{"compound": "the second transition state in the aqueous cleavage of the Si-Ge bond of Si(GeH3)(OH)2-GeH3 (a cluster model of SiGe) by F⁻", "system": "6 further explicit waters, etchant at 1 mol/L, associative path; at this point: Si-Ge breaks", "method": "ωB97M-V/SMD//B3LYP-D4", "WBI(Si–Ge_leaving)": 0.34, "IAO charge on the central Si atom [e]": 1.48, "intrinsic atomic orbital (IAO) charge of the departing germanium [e]": -0.26}
{"compound": "the first transition state in the aqueous cleavage of the Si-Ge bond of Si(OH)2F-GeH3 (a cluster model of SiGe) by HF", "system": "3 further explicit waters, etchant at 1 mol/L, associative path; at this point: Si-F forms and 2 H transfers", "method": "ωB97M-V/SMD//B3LYP-D4", "WBI(Si–Ge_leaving)": 0.89, "IAO charge on the central Si atom [e]": 1.62, "intrinsic atomic orbital (IAO) charge of the departing germanium [e]": 0.14, "WBI of the forming Si–F bond": 0.17}
{"compound": "the first intermediate in the aqueous cleavage of the Si-Ge bond of SiH2(OH)-GeH3 (a cluster model of SiGe) by F⁻ with NH4⁺", "system": "3 further explicit waters, etchant at 1 mol/L, its parts already together, associative path; at this point: adduct", "method": "ωB97M-V/SMD//B3LYP-D4", "WBI(Si–Ge_leaving)": 0.92, "IAO charge on the central Si atom [e]": 0.96, "intrinsic atomic orbital (IAO) charge of the departing germanium [e]": 0.12, "Wiberg bond index (WBI) for the new Si-F bond": 0.35}
{"compound": "first intermediate (IM1) of the aqueous Si(GeH3)(OH)2-GeH3 + H3PO4 reaction (Si–Ge cleavage, SiGe cluster model)", "system": "3 further explicit waters, etchant at 1 mol/L, associative path; at this point: adduct", "method": "ωB97M-V/SMD//B3LYP-D4", "WBI(Si–Ge_leaving)": 0.76, "intrinsic atomic orbital (IAO) charge of the departing germanium [e]": -0.01}